Relaxed structures from a DFT study of Zn on Ga's site at the perfect screw dislocation in GaAs (F-43m)

They can include metastable forms and reference structures, such as a clean host or a free molecule. Learned potentials proposed many of the starting structures, and made any amorphous part.

The defect in the dipole's cell (As288Ga287Zn, charge -1), relaxed in r2SCAN:
576
Lattice="21.2493 -19.6576 2.0034 20.655 19.6576 -2.0062 0 0 16.0337" pbc="T T T"
Ga 30.108 10.233 -0.968
As 27.778 9.464 -0.754
Ga 13.84 6.893 -0.677
As 13.844 9.346 -0.748
As 25.47 6.179 -0.562
Ga 16.158 10.182 -0.597
Ga 23.127 10.26 -0.567
As 16.155 12.635 -0.561
Ga 25.431 13.558 -0.591
As 18.513 6.123 -0.505
Ga 20.825 6.964 -0.487
As 20.813 9.42 -0.529
As 23.116 12.717 -0.506
Ga 18.462 13.479 -0.472
Ga 18.543 3.671 -0.361
As 18.438 15.931 -0.325
Ga 20.735 16.784 -0.294
Ga 40.716 0.397 0.027
As 20.66 19.233 -0.03
Ga 5.787 0.484 0.113
Ga 30.001 0.523 0.25
As 25.697 -3.659 0.382
Ga 14.122 -2.953 0.382
As 5.686 2.924 0.386
Ga 28.012 -2.811 0.459
Ga 35.936 3.61 0.458
Ga 8.001 3.699 0.619
As 11.853 -3.881 0.694
As 33.657 2.723 0.652
As 8.008 6.165 0.732
As 30.406 -6.94 0.832
Ga 11.811 -6.297 0.775
Ga 31.293 6.955 0.913
As 10.336 9.405 0.98
As 31.291 9.415 0.987
As 9.46 -6.968 1.122
Ga 10.329 6.945 1.061
Ga 32.713 -6.121 1.192
As 28.945 6.249 1.218
Ga 12.667 10.183 1.206
As 32.704 -3.639 1.272
As 12.727 2.787 1.33
Ga 28.961 3.823 1.294
Ga 26.619 10.278 1.294
As 15.019 6.093 1.373
Ga 24.308 6.996 1.449
As 17.327 9.378 1.425
As 24.299 9.453 1.421
As 26.618 12.741 1.365
Ga 14.984 13.455 1.43
Ga 7.04 -2.766 1.529
Ga 15.032 3.636 1.52
As 21.994 6.154 1.525
Ga 17.335 6.923 1.475
Ga 19.639 10.218 1.476
As 19.627 12.672 1.526
Ga 21.936 13.515 1.524
As 4.74 -3.639 1.586
Ga 35.037 -2.879 1.592
As 26.666 2.905 1.58
As 10.712 -0.566 1.659
As 19.713 2.85 1.68
Ga 22.017 3.698 1.665
As 21.9 15.967 1.681
As 34.884 -0.448 1.888
Ga 12.946 0.371 1.917
Ga 26.609 0.437 1.901
As 17.503 -0.452 2.023
As 24.34 -0.397 1.982
Ga 2.28 0.438 2.005
Ga 19.797 0.403 1.968
Ga 37.193 0.362 2.018
As 6.957 -0.331 2.097
As 20.001 -16.809 2.298
Ga 22.301 -15.956 2.311
As 22.196 -3.691 2.285
Ga 17.57 -2.903 2.274
Ga 24.498 -2.837 2.321
As 22.281 -13.5 2.447
As 19.921 -6.987 2.442
Ga 22.231 -6.144 2.444
As 15.269 -3.75 2.404
As 37.164 2.812 2.394
Ga 4.53 3.732 2.408
Ga 17.62 -12.742 2.497
Ga 24.591 -12.662 2.518
As 17.619 -10.283 2.547
As 24.592 -10.203 2.546
Ga 19.931 -9.444 2.494
Ga 15.279 -6.205 2.541
As 15.311 -13.579 2.602
As 26.911 -6.903 2.601
As 29.27 -3.622 2.6
Ga 10.611 -2.912 2.614
Ga 26.905 -9.358 2.677
As 9.175 3.015 2.721
Ga 32.502 3.65 2.723
Ga 12.966 -9.476 2.765
As 12.969 -7.025 2.776
Ga 29.243 -6.089 2.777
Ga 30.049 0.601 2.863
As 32.474 6.114 2.853
Ga 30.113 10.249 3.044
Ga 9.075 0.61 3.067
As 11.523 6.111 3.134
As 33.92 -7.024 3.191
Ga 8.29 -6.099 3.19
As 30.147 3.006 3.244
Ga 11.524 3.644 3.228
Ga 31.576 -2.901 3.342
Ga 13.842 6.922 3.334
Ga 27.787 7.007 3.276
As 13.833 9.382 3.264
As 27.785 9.464 3.272
As 8.315 -3.628 3.363
As 25.471 6.187 3.448
Ga 16.155 10.19 3.412
Ga 23.125 10.252 3.442
As 16.147 12.644 3.447
Ga 25.428 13.548 3.409
As 18.506 6.111 3.503
Ga 20.819 6.956 3.519
As 20.811 9.411 3.478
As 23.115 12.707 3.5
Ga 18.457 13.484 3.538
As 36.223 -3.754 3.565
As 16.219 2.811 3.584
Ga 18.531 3.656 3.648
Ga 25.493 3.731 3.565
Ga 38.52 -2.903 3.698
Ga 3.544 -2.833 3.65
As 23.187 2.888 3.688
As 18.428 15.938 3.687
Ga 20.727 16.79 3.72
As 38.461 -0.452 3.95
As 27.926 -0.328 3.873
As 3.386 -0.394 3.992
As 20.959 -0.423 3.997
Ga 16.264 0.373 3.966
Ga 23.237 0.438 3.967
Ga 33.929 0.356 4.039
Ga 40.747 0.4 4.006
As 20.64 19.239 3.998
As 13.936 -0.481 4.069
Ga 5.652 0.441 4.077
As 23.478 -16.771 4.29
Ga 18.814 -16.003 4.334
As 18.737 -3.725 4.293
Ga 21.037 -2.872 4.261
As 31.68 -0.561 4.299
Ga 18.76 -6.179 4.441
As 25.694 -3.637 4.386
Ga 14.077 -2.925 4.389
Ga 27.998 -2.763 4.436
As 5.708 2.909 4.396
As 18.799 -13.543 4.479
As 25.76 -13.472 4.528
Ga 21.108 -12.699 4.461
As 21.104 -10.241 4.5
Ga 23.418 -9.399 4.534
As 16.452 -7.019 4.531
As 23.411 -6.941 4.473
Ga 35.979 3.625 4.461
Ga 14.143 -12.759 4.649
Ga 16.456 -9.475 4.568
Ga 25.727 -6.095 4.56
As 33.675 2.779 4.643
Ga 28.073 -12.651 4.698
As 14.145 -10.306 4.719
As 28.076 -10.199 4.703
As 11.744 -3.66 4.68
Ga 7.995 3.836 4.68
As 30.413 -6.963 4.846
Ga 11.759 -6.146 4.777
As 7.987 6.257 4.756
Ga 30.402 -9.417 4.932
Ga 31.285 6.943 4.913
As 10.339 9.415 4.99
As 31.287 9.405 4.993
As 9.451 -6.944 5.139
Ga 10.333 6.959 5.068
Ga 32.767 -6.29 5.193
As 28.965 6.158 5.238
As 32.809 -3.877 5.269
Ga 28.97 3.687 5.339
Ga 12.667 10.188 5.25
Ga 26.607 10.288 5.3
As 12.72 2.736 5.368
As 15.013 6.074 5.377
As 17.326 9.372 5.428
As 24.294 9.448 5.431
As 26.601 12.741 5.377
Ga 7.061 -2.809 5.503
Ga 15.029 3.61 5.535
As 21.988 6.156 5.533
Ga 17.33 6.915 5.483
Ga 24.301 6.99 5.46
Ga 19.641 10.215 5.482
As 19.633 12.671 5.529
Ga 14.984 13.447 5.451
Ga 21.944 13.518 5.528
As 4.748 -3.655 5.585
Ga 35.081 -2.952 5.587
As 26.648 2.922 5.585
Ga 9.041 0.557 5.673
As 19.711 2.851 5.685
Ga 22.016 3.702 5.669
As 21.915 15.973 5.682
As 35.14 -0.505 5.941
Ga 19.78 0.401 5.945
Ga 26.748 0.48 5.853
As 17.497 -0.46 5.97
As 6.833 -0.388 6.026
As 24.44 -0.379 5.982
Ga 37.381 0.371 6.02
Ga 12.85 0.331 6.132
Ga 2.277 0.438 6.053
As 20.005 -16.809 6.3
Ga 22.305 -15.961 6.313
As 22.21 -3.681 6.301
Ga 17.56 -2.908 6.268
Ga 24.514 -2.822 6.336
As 15.261 -3.759 6.385
As 37.193 2.808 6.395
Ga 4.528 3.73 6.39
As 22.285 -13.505 6.453
Ga 17.626 -12.737 6.508
Ga 24.595 -12.662 6.527
Ga 19.935 -9.438 6.505
As 19.927 -6.981 6.456
Ga 15.276 -6.213 6.536
Ga 22.239 -6.137 6.455
As 15.314 -13.57 6.618
As 17.622 -10.278 6.56
As 24.588 -10.208 6.554
As 26.901 -6.927 6.603
As 29.226 -3.65 6.58
Ga 12.96 -9.481 6.739
Ga 26.906 -9.383 6.679
As 12.958 -7.025 6.724
As 9.17 2.871 6.653
Ga 29.222 -6.106 6.775
Ga 10.609 -3.013 6.828
Ga 32.445 3.632 6.779
As 31.65 -0.587 6.896
As 32.46 6.102 6.857
As 10.696 -0.588 7.084
As 11.508 6.104 7.137
Ga 30.107 10.234 7.051
Ga 8.268 -6.106 7.212
Ga 31.567 -3.011 7.155
Ga 11.479 3.642 7.204
Ga 27.778 7.015 7.249
As 33.915 -7.02 7.265
As 30.128 2.869 7.331
Ga 13.84 6.891 7.339
As 13.844 9.343 7.269
As 27.777 9.464 7.263
As 8.272 -3.649 7.404
Ga 16.159 10.176 7.419
Ga 25.431 13.558 7.426
As 18.513 6.123 7.513
As 25.469 6.179 7.454
Ga 20.824 6.964 7.53
As 20.813 9.419 7.489
Ga 23.127 10.26 7.45
As 16.158 12.628 7.454
As 23.116 12.717 7.512
Ga 18.465 13.474 7.544
As 36.217 -3.761 7.603
As 16.242 2.818 7.6
Ga 25.49 3.723 7.599
Ga 38.515 -2.909 7.721
Ga 3.562 -2.826 7.651
As 23.18 2.887 7.693
Ga 18.542 3.671 7.656
As 18.443 15.926 7.692
Ga 20.74 16.782 7.722
Ga 33.806 0.321 7.861
Ga 23.231 0.436 7.938
As 38.452 -0.463 8.022
As 3.49 -0.382 8.005
As 20.934 -0.419 7.989
As 27.787 -0.39 7.956
Ga 16.427 0.382 7.97
Ga 40.731 0.399 8.045
As 20.668 19.231 7.987
As 14.186 -0.503 8.057
Ga 5.79 0.484 8.13
As 23.472 -16.768 8.303
Ga 18.834 -15.994 8.342
As 18.721 -3.72 8.297
Ga 21.024 -2.868 8.264
Ga 29.998 0.554 8.315
Ga 18.75 -6.176 8.448
As 25.7 -3.656 8.398
Ga 14.121 -2.953 8.399
As 5.687 2.924 8.403
As 18.806 -13.54 8.486
As 25.763 -13.471 8.54
Ga 21.114 -12.698 8.466
As 21.106 -10.243 8.507
Ga 23.418 -9.402 8.543
As 16.439 -7.015 8.54
As 23.41 -6.948 8.483
Ga 28.016 -2.81 8.482
Ga 35.978 3.599 8.457
Ga 16.445 -9.474 8.578
Ga 25.725 -6.109 8.568
As 33.67 2.729 8.628
Ga 8.002 3.698 8.637
Ga 14.13 -12.752 8.66
Ga 28.07 -12.629 8.742
As 14.124 -10.286 8.726
As 28.076 -10.181 8.729
As 11.853 -3.88 8.712
As 8.008 6.163 8.749
Ga 11.81 -6.296 8.793
Ga 30.409 -9.407 8.944
As 30.404 -6.945 8.85
Ga 31.291 6.949 8.928
As 10.335 9.402 8.997
As 31.291 9.41 9.004
As 9.459 -6.967 9.141
Ga 10.329 6.943 9.078
Ga 32.714 -6.142 9.213
As 28.943 6.251 9.234
Ga 12.667 10.177 9.224
As 32.698 -3.66 9.304
As 12.727 2.786 9.347
Ga 28.959 3.827 9.308
Ga 26.618 10.278 9.311
As 15.018 6.093 9.391
As 17.326 9.378 9.443
As 24.298 9.453 9.439
As 26.617 12.741 9.382
Ga 14.985 13.447 9.442
Ga 7.04 -2.766 9.547
Ga 15.031 3.635 9.537
As 21.994 6.154 9.542
Ga 17.334 6.923 9.493
Ga 24.307 6.996 9.466
Ga 19.639 10.217 9.493
As 19.626 12.671 9.545
Ga 21.935 13.514 9.541
As 4.74 -3.639 9.604
Ga 35.035 -2.926 9.599
As 26.667 2.904 9.594
As 10.712 -0.566 9.677
As 19.713 2.85 9.697
Ga 22.017 3.698 9.682
As 21.899 15.966 9.7
As 34.885 -0.487 9.923
Ga 12.945 0.371 9.934
Ga 26.611 0.434 9.91
As 17.503 -0.452 10.039
As 24.341 -0.398 9.996
Ga 2.285 0.438 10.022
Ga 19.797 0.403 9.985
Ga 37.212 0.366 10.027
As 6.958 -0.331 10.114
As 20.005 -16.809 10.315
Ga 22.306 -15.955 10.328
As 22.195 -3.693 10.301
Ga 17.569 -2.904 10.291
Ga 24.498 -2.838 10.337
As 15.268 -3.752 10.421
As 37.163 2.808 10.416
Ga 4.53 3.731 10.425
As 22.281 -13.5 10.464
Ga 17.621 -12.749 10.514
Ga 24.592 -12.662 10.535
Ga 19.929 -9.447 10.51
As 19.92 -6.99 10.459
Ga 22.23 -6.146 10.46
As 15.306 -13.589 10.615
As 17.617 -10.288 10.563
As 24.591 -10.204 10.563
As 26.909 -6.905 10.619
Ga 15.278 -6.206 10.558
As 29.266 -3.627 10.619
Ga 10.611 -2.912 10.631
Ga 26.904 -9.36 10.694
As 9.175 3.015 10.739
Ga 12.966 -9.479 10.781
As 12.968 -7.028 10.793
Ga 29.241 -6.094 10.796
Ga 32.485 3.625 10.778
Ga 30.034 0.601 10.911
As 32.476 6.096 10.861
Ga 9.075 0.61 11.085
Ga 30.113 10.248 11.059
As 33.92 -7.032 11.213
Ga 8.289 -6.098 11.208
Ga 11.524 3.644 11.246
As 11.523 6.111 11.152
As 30.13 3.006 11.268
Ga 27.785 7.007 11.294
As 13.832 9.382 11.283
As 27.784 9.464 11.288
As 8.314 -3.627 11.381
Ga 31.568 -2.91 11.373
Ga 13.842 6.922 11.352
Ga 16.153 10.194 11.429
Ga 25.427 13.549 11.427
As 18.506 6.112 11.52
As 25.47 6.185 11.465
Ga 20.819 6.956 11.536
As 20.81 9.412 11.496
Ga 23.124 10.252 11.459
As 16.143 12.648 11.466
As 23.114 12.708 11.518
As 36.224 -3.765 11.579
As 16.219 2.811 11.601
Ga 25.494 3.729 11.582
Ga 18.454 13.487 11.555
Ga 38.52 -2.906 11.711
Ga 3.543 -2.833 11.668
As 23.188 2.887 11.704
Ga 18.531 3.657 11.665
As 18.423 15.94 11.706
Ga 20.722 16.791 11.737
As 27.911 -0.336 11.891
As 38.461 -0.457 11.963
As 3.386 -0.394 12.01
As 20.959 -0.424 12.012
Ga 16.265 0.373 11.983
Ga 23.238 0.437 11.982
Ga 40.747 0.398 12.017
As 20.633 19.239 12.014
As 13.936 -0.481 12.086
Ga 33.911 0.343 12.093
Ga 5.652 0.441 12.095
As 23.478 -16.772 12.309
As 18.736 -3.727 12.309
Ga 21.036 -2.874 12.277
As 31.658 -0.573 12.321
Ga 18.818 -16.007 12.353
As 25.69 -3.64 12.402
Ga 14.077 -2.926 12.406
As 5.708 2.909 12.413
As 18.796 -13.547 12.497
As 25.759 -13.473 12.546
Ga 21.107 -12.702 12.478
As 21.101 -10.243 12.517
As 16.451 -7.023 12.547
As 23.408 -6.943 12.49
Ga 18.759 -6.182 12.458
Ga 27.995 -2.773 12.46
Ga 35.975 3.618 12.493
Ga 16.454 -9.479 12.585
Ga 23.416 -9.401 12.551
Ga 25.724 -6.099 12.577
Ga 14.144 -12.769 12.668
Ga 28.072 -12.652 12.715
As 14.144 -10.314 12.735
As 28.075 -10.201 12.72
As 11.744 -3.661 12.697
As 33.675 2.768 12.683
Ga 7.995 3.836 12.697
Ga 11.759 -6.147 12.793
As 7.987 6.257 12.773
Ga 30.401 -9.418 12.949
As 30.411 -6.967 12.864
Ga 31.285 6.937 12.93
As 10.339 9.417 13.008
As 31.287 9.401 13.005
Ga 10.333 6.96 13.085
As 9.451 -6.945 13.155
Ga 32.763 -6.287 13.211
As 32.811 -3.878 13.289
As 28.964 6.159 13.255
Ga 12.665 10.193 13.268
Ga 26.606 10.287 13.317
As 12.72 2.737 13.385
Ga 28.966 3.69 13.373
As 15.013 6.075 13.395
As 17.325 9.375 13.446
As 24.294 9.447 13.448
As 26.601 12.74 13.394
Ga 7.06 -2.808 13.52
As 21.989 6.155 13.55
Ga 17.33 6.917 13.5
Ga 24.301 6.99 13.477
Ga 19.639 10.217 13.499
As 19.63 12.674 13.547
Ga 14.98 13.46 13.471
Ga 21.941 13.519 13.545
As 4.746 -3.655 13.603
Ga 35.086 -2.936 13.593
As 26.645 2.921 13.604
Ga 15.029 3.611 13.552
Ga 9.04 0.558 13.691
As 19.712 2.85 13.702
Ga 22.017 3.701 13.686
As 21.911 15.975 13.699
Ga 26.742 0.479 13.874
As 17.498 -0.46 13.987
As 35.121 -0.526 13.971
As 6.832 -0.387 14.044
As 24.435 -0.382 13.999
Ga 19.781 0.401 13.962
Ga 37.348 0.352 14.026
Ga 12.851 0.331 14.149
Ga 2.272 0.437 14.069
As 19.999 -16.813 14.322
Ga 22.3 -15.964 14.332
As 22.208 -3.683 14.317
Ga 17.56 -2.908 14.285
As 15.261 -3.76 14.401
Ga 24.512 -2.825 14.353
As 37.175 2.795 14.429
Ga 4.526 3.73 14.407
As 22.282 -13.508 14.471
Ga 17.623 -12.74 14.528
Ga 24.592 -12.665 14.544
Ga 19.932 -9.441 14.523
As 19.925 -6.983 14.473
Ga 22.237 -6.139 14.472
As 15.311 -13.575 14.639
As 17.62 -10.281 14.578
As 24.585 -10.211 14.571
As 26.896 -6.932 14.62
Ga 15.275 -6.214 14.552
As 29.219 -3.659 14.593
Ga 26.903 -9.387 14.696
As 12.958 -7.027 14.74
As 9.17 2.872 14.671
Ga 12.96 -9.483 14.755
Ga 29.215 -6.11 14.792
Ga 10.609 -3.013 14.844
Ga 32.449 3.636 14.846
As 31.672 -0.578 14.882
As 32.457 6.107 14.874
As 10.696 -0.588 15.1
Ga 8.268 -6.106 15.228
Ga 31.552 -2.98 15.155
Ga 11.479 3.643 15.221
As 11.508 6.105 15.154
As 33.913 -7.015 15.282
Ga 27.779 7.015 15.269
As 8.271 -3.649 15.421
As 30.126 2.865 15.354
As 36.206 -3.751 15.624
As 16.242 2.818 15.617
Ga 25.489 3.722 15.618
Ga 38.503 -2.902 15.739
Ga 3.559 -2.825 15.668
As 23.179 2.887 15.711
Zn 33.792 0.336 15.871
As 38.438 -0.458 16.036
As 3.485 -0.381 16.022
As 20.934 -0.42 16.006
As 27.772 -0.391 15.979
Ga 16.428 0.382 15.986
Ga 23.231 0.436 15.957
As 14.187 -0.503 16.073
As 23.47 -16.769 16.32
As 18.721 -3.72 16.314
Ga 21.024 -2.869 16.281
Ga 18.813 -16.002 16.364
As 18.802 -13.545 16.505
Ga 21.11 -12.702 16.483
As 21.104 -10.245 16.525
As 23.408 -6.95 16.5
Ga 18.75 -6.176 16.465
As 25.762 -13.472 16.557
Ga 16.444 -9.473 16.595
Ga 23.416 -9.404 16.56
As 16.439 -7.014 16.557
Ga 25.723 -6.111 16.585
Ga 14.128 -12.75 16.682
As 14.123 -10.284 16.743
As 28.076 -10.179 16.746
Ga 28.069 -12.628 16.759
Ga 30.41 -9.402 16.961
